Computed values

Within DFT-r2SCAN, SrCrTeO6 [P312] is found to have an E_f of -2.1 eV per atom.

Within r2SCAN+rVV10, MoI3 [P63/mcm] is found to have an E_f of -0.4 eV per atom. Experimentally, MoI3 (phase not stated) has a formation enthalpy of -113 kJ/mol.

Cs2AgCuO4 [Amm2] was studied in DFT-r2SCAN, where its E_f equals -0.9 eV per atom.

Within DFT-r2SCAN, ThMn2Co3 [P6/mmm] is found to have an E_f of -0.1 eV per atom.

Within r2SCAN0, tetragonal Ruddlesden-Popper Sr3Hf2O7 is found to have an E_f of -3.5 eV per atom.

Within DFT-PBE, BaMgSn5 [Cc] is found to have an E_f of -0.3 eV per atom.

Within r2SCAN+U, Sr2Co2O5 [Pm] is found to have an E_f of -2.0 eV per atom.

Within r2SCAN+rVV10, BiAu3I6 [C2/m] is found to have an E_f of -0.1 eV per atom.

AuSnF8 [C2/c] was studied in DFT-r2SCAN, where its E_f equals -1.8 eV per atom.

Within r2SCAN+U, NaMnVO4 [Fdd2] is found to have an E_f of -2.3 eV per atom.

Within DFT-PBE, calcium hexafluorosilicate [R-3] is found to have an E_f of -3.5 eV per atom. Experiment gives CaSiF6 (tetragonal) a formation enthalpy of -2824 kJ/mol (298.15 K).

ScIrTe [F-43m] was studied in DFT-PBE, where its E_f equals -0.9 eV per atom.

Within DFT-r2SCAN, Ce2ThO5 [R-3m] is found to have an E_f of -3.8 eV per atom.

Y6Ni2Pb [Immm] was studied in DFT-r2SCAN, where its E_f equals -0.4 eV per atom.

CsLiCd3O4 [P21/m] was studied in DFT-r2SCAN, where its E_f equals -1.3 eV per atom.

Within DFT-PBE, Hf2Ni [I4/mcm] is found to have an E_f of -0.3 eV per atom.

bismuth phosphate [P3121] was studied in DFT-PBE, where its E_f equals -1.9 eV per atom. In experiments on BiPO4 (monoclinic, P21/c), the formation enthalpy is -1173 kJ/mol, or -2.026 eV/atom.

Within HSEsol, BaCu2TiSe4 [Ama2] is found to have an E_f of -1.2 eV per atom.

Sr3LaN6 [R3c] was studied in DFT-r2SCAN, where its E_f equals -0.7 eV per atom.

KTlI2 [Amm2] was studied in r2SCAN+rVV10, where its E_f equals -1.2 eV per atom.

sodium hexafluorophosphate [Cmc21] was studied in DFT-r2SCAN, where its E_f equals -2.9 eV per atom.

Within r2SCAN+U, K2CrCl6 [Fm-3m] is found to have an E_f of -1.6 eV per atom.

Within DFT-r2SCAN, Rb(HF)F·H2O [Cc] is found to have an E_f of -1.8 eV per atom.

Within DFT-r2SCAN, YZrF7 [P21] is found to have an E_f of -4.2 eV per atom.